Hf2Ti6CN3 (space group C2/m), -4.5% uniaxial strain along [100], other dimensions held | PET-MAD-S 1.6 (machine-learned potential) | energy relative to the unstrained cell 23.89 meV/atom | uniaxial stress, positive in tension -12.33 GPa